Formula  Theory  Remark  Energy at the lower step edge relative to the terrace [eV]
isolated Mo adatom at the A step of stepped Pd(111) (square microfacet)  r2SCAN+rVV10  the adatom is metastable, as it's lower once it enters or rearranges the surface; functionals disagree on its spin; the slab's magnetism may be an artefact  -1.527
Bi adatom at a close-packed V(110) step  RPBE  the adatom is metastable, as it's lower once it enters or rearranges the surface  -0.524
isolated Al adatom at the A step of stepped Re(0001) (square microfacet)  DFT-PBEsol  -  -1.105
Pd adatom at a close-packed Ag(100) step  RPBE  -  -0.247
isolated Fe adatom at the B-type step (triangular microfacet) on Ru(0001)  DFT-PBEsol  -  -0.650
Zr adatom at a close-packed Rh(100) step  r2SCAN+rVV10  the program warned about an electronic state; the slab's magnetism may be an artefact  -0.510
isolated Cr adatom at the A step of stepped Co(0001) (square microfacet)  RPBE  functionals disagree on its spin  -0.692
Mn adatom at a close-packed Ni(100) step  r2SCAN+rVV10  -  -0.391